First-principles data

## MgAg2MoSe4 [No. 82]
HSE12s results
remark: not the ground state
directionally averaged hole effective mass (harmonic mean): 1.161 mₑ
modulus of rigidity (Hill average): 13.12 GPa
Hill-averaged Young's modulus: 36.08 GPa
C11: 61.28 GPa
C12: 41.51 GPa
C13: 42.87 GPa

## Mn2HfWO8 [Cmmm]
GGA-PBEsol results
remark: without LO-TO splitting
highest Γ-point phonon frequency: 770 cm-1